Computed values

| crystal | case | method | remark | charge state stable throughout the band gap of Al0.25Ga0.75N [e] |
|---|---|---|---|---|
| an N dangling bond (backed by three Ga) with O in place of the N near the interface of Si3N4 on the polar faces of Al0.25Ga0.75N | 1.0 Å into the Al0.25Ga0.75N from interface 2, the N face, (000-1), of Al0.25Ga0.75N against Si3N4 | HSE06 hybrid DFT | one site in one model; shallow levels aren't counted | 0.00 |
| Si_Ga near the Al2O3/Al0.25Ga0.75N(0001) interface | 3.4 Å inside Al0.25Ga0.75N from interface 1, Al2O3/Al0.25Ga0.75N on the (0001) Ga face | r2SCAN meta-GGA | one site in one model; shallow levels aren't counted | 1 |